Computed values

SnPtS4 (P-3m1) by B3PW91 => calculated E_g 1.66 eV